## Nb2B3 (Cmcm)
DFT-r2SCAN results
σ_abs/V for a small spherical nanoparticle in water at λ = 400–700 nm: 16 μm²/μm³
σ_abs/V for a small spherical nanoparticle in water at λ = 700–1350 nm: 4.7 μm²/μm³

## Ca2Pt4ZnGe3 (P-4m2, No. 115)
DFT-r2SCAN results
unscreened Drude plasma energy: 4.53 eV
smallest principal value of unscreened ħω_p: 3.32 eV
lowest bulk plasmon energy: 14.28 eV
localized surface plasmon resonance quality factor −ε1/ε2 at 633 nm: 0.78
fraction of incident sunlight absorbed by an opaque specimen: 37 %
luminous transmittance of a 10 nm thick film: 37 %

## BaVO3 (C2221)
r²SCAN+U results
effective electron mass in the b direction: 3.2 m_0
electron effective mass along c: 3.3 m_0
me* along a: 8.3 m_0

## Pt7ZnBi2P2 (I4/mmm)
DFT-r2SCAN results
N(EF): 0.50 per eV per atom

## CaGa2MoO6 (C2/c, No. 15)
r²SCAN+U results
Pugh's ratio B/G: 2.91
vl: 6.80 km s⁻¹
vt: 3.30 km s⁻¹
mean acoustic wave velocity: 3.71 km s⁻¹
θD: 477 K
minimum lattice contribution to the thermal conductivity: 1.4 W/(m·K)

## Y6Sb3PSe2 (C2/m, No. 12)
r²SCAN+rVV10 results
real permittivity ε′ at 633 nm: 7.6
ε2 at 633 nm: 7.0

## SrS4O13 (C2/c, No. 15)
r²SCAN shifted to the HSE06 gap results
static index of refraction (electronic only): 1.61
electronic part of the relative permittivity (εel): 2.60
refractive index at 589 nm: 1.63
double refraction at long wavelengths: 0.015
589 nm birefringence: 0.016
Abbe number: 71

## Y2Ag5 (Ibam)
DFT-r2SCAN results
average Bader charge of Y: 1.69 e
average Bader charge of Ag: -0.67 e

## CsAuSiS3 (C2/m, No. 12)
r²SCAN+rVV10 results
volume per atom: 28.0 Å3/atom

## Co3Rh2 (I4/mmm, No. 139)
DFT-r2SCAN results
net magnetization: 1.61 μB/atom

## La3Mg4Ge4 (Immm)
DFT-r2SCAN results
volume per atom: 24.1 Å3/atom

## Fr2RbEuF6 (Fm-3m)
DFT-r2SCAN results
closest Eu–F contact distance: 2.22 Å
closest Rb–F contact distance: 2.68 Å
closest Fr–F contact distance: 3.47 Å

## Ge2WF8 (P-1, No. 2)
r²SCAN+U+rVV10 shifted to the HSE06 gap results
static index of refraction (electronic only): 1.72
electronic part of the relative permittivity (εel): 2.96
refractive index at 589 nm: 1.76
double refraction at long wavelengths: 0.076
589 nm birefringence: 0.089
energy at which direct absorption first reaches 1 per micrometre: 3.33 eV

## VRh6Ge (P4/mmm, No. 123)
DFT-r2SCAN results
N(EF): 0.62 per eV per atom

## Sc5AsTe5 (C2/m)
r²SCAN+rVV10 results
L* value: 65
CIELAB a*: -3
CIE 1976 b* coordinate: -3
chroma (C*ab): 4

## KB5O7(OH)2 (P21/c, No. 14)
r²SCAN shifted to the HSE06 gap results
n(589 nm) at 4° from the a axis: 1.49
refractive index along the b axis at 589 nm: 1.51
refractive index at 589 nm nearly normal to the ab plane: 1.56